Calculated properties

r2SCAN+U predicts that V3SiO6 in I4_1/amd has a magnetization M of 0.00 μB/atom.